Calculated properties

Q: What does PET-OMat-S (machine-learned potential) give for LuNi₅ (P6/mmm, #191)?
A: The enthalpy of formation is -0.34 eV per atom.

Task: estimate the DFT (LDA) result for PbCdTe₂ (C2/m, #12) (remark: doubtful: it includes the strain energy of another functional's geometry).
Answer: enthalpy of formation -0.29 eV per atom

Task: estimate the DFT-PBEsol result for Pb₅SSe₂Te₂ (R3̄m, #166) (R-3m order with 43% unlike pairs).
Answer: enthalpy of formation -0.47 eV per atom

Q: What does rev-vdW-DF2 give for Pd₂S₃ (R3̄m, #166)?
A: The enthalpy of formation is -0.31 eV per atom.

Task: estimate the rev-vdW-DF2 result for Cu₂N₂C₂SO (Pm, #6).
Answer: enthalpy of formation -0.07 eV per atom

Q: What does DFT-PBEsol give for Na₂HgSnSSe₃ (Cm, #8)?
A: The enthalpy of formation is -0.61 eV per atom.

Task: estimate the vdW-DF result for Mg₈SSe₇ (P3m1, #156) (remark: doubtful: it includes the strain energy of another functional's geometry).
Answer: enthalpy of formation -1.43 eV per atom

Q: What does vdW-DF3-opt1 give for BaSn₂Te₃ (P3̄m1, #164) (P3m1 order with 17% unlike pairs) (remark: doubtful: it includes the strain energy of another functional's geometry)?
A: The enthalpy of formation is -0.78 eV per atom.

Task: estimate the DFT-r2SCAN result for In2GaP3 (Immm).
Answer: enthalpy of formation -0.04 eV per atom

Task: estimate the DFT-PBEsol result for zinc metatitanate (R3̄, #148) (R-3 order with 38% unlike pairs).
Answer: enthalpy of formation -2.46 eV per atom

Task: estimate the PET-OMat-S (machine-learned potential) result for Cr₃W₆Ta₂ (C2/m, #12).
Answer: enthalpy of formation 0.06 eV per atom

Task: estimate the r2SCAN+rVV10 result for Fe3Co3Pt4 (P3m1) (remark: doubtful: it includes the strain energy of another functional's geometry).
Answer: enthalpy of formation -0.02 eV per atom

Q: What does rVV10 give for HfZrSn2Se8 (P-1)?
A: The enthalpy of formation is -0.74 eV per atom.

Task: estimate the PET-OMat-S (machine-learned potential) result for La₂Cr₂C₃ (C2/m, #12).
Answer: enthalpy of formation -0.22 eV per atom

Task: estimate the DFT-r2SCAN result for Cr₃Cu (Cmmm, #65).
Answer: enthalpy of formation 0.36 eV per atom

Task: estimate the DFT-r2SCAN result for Mo5Cu (C2/m).
Answer: enthalpy of formation 0.33 eV per atom

Task: estimate the PET-OMAD-S (machine-learned potential) result for Zn2InSb2 (I4/mmm).
Answer: enthalpy of formation 0.04 eV per atom

Q: What does SCAN give for Ti₄Mn₃Fe (I4/mmm, #139) (I4/mmm order with 42% unlike pairs) (remark: doubtful: it includes the strain energy of another functional's geometry)?
A: The enthalpy of formation is -0.20 eV per atom.

Task: estimate the DFT-r2SCAN result for IrAl₇ (Fm3̄m, #225).
Answer: enthalpy of formation -0.25 eV per atom

Q: What does r2SCAN+SOC give for ZrNbInC (P-3m1)?
A: The enthalpy of formation is -0.70 eV per atom.

Task: estimate the DFT-PBEsol result for In₂CuO₄ (I4/mmm, #139).
Answer: enthalpy of formation -1.16 eV per atom

Q: What does r2SCAN+D3(BJ) give for V₃Se₂Te₄ (P3m1, #156) (spins ferromagnetic)?
A: The enthalpy of formation is -0.51 eV per atom.

Task: estimate the DFT-HSE06 result for Mo5Pt4Mn (P4/mmm).
Answer: enthalpy of formation -0.02 eV per atom

Task: estimate the DFT-PBEsol result for ZrIrSi (P6̄2m, #189).
Answer: enthalpy of formation -0.99 eV per atom

Task: estimate the DFT-r2SCAN result for Au₄Hf₂Se₅S (Pm, #6) (remark: doubtful: it includes the strain energy of another functional's geometry).
Answer: enthalpy of formation -0.65 eV per atom

Q: What does DFT-r2SCAN give for CuAu₅In₂ (Pmm2, #25)?
A: The enthalpy of formation is -0.12 eV per atom.

Task: estimate the r2SCAN+D3(BJ) result for Hf2Sn3Te10 (C2/m).
Answer: enthalpy of formation -0.45 eV per atom

Task: estimate the DFT-r2SCAN result for YbRuS₃ (Pnma, #62) (remark: doubtful).
Answer: enthalpy of formation -1.20 eV per atom

Q: What does SevenNet-l3i5 (machine-learned potential) give for In₇PN₄Sb₂ (R3m, #160)?
A: The enthalpy of formation is 0.17 eV per atom.

Task: estimate the DFT-PBEsol result for Mn₅CoIn₆ (Immm, #71).
Answer: enthalpy of formation 0.21 eV per atom

Task: estimate the PET-OMat-S (machine-learned potential) result for SnSb2Se2Te2 (I-4m2).
Answer: enthalpy of formation -0.11 eV per atom

Q: What does DFT-HSE06 give for Ca₃ScPt₄ (P4/mmm, #123)?
A: The enthalpy of formation is -1.02 eV per atom.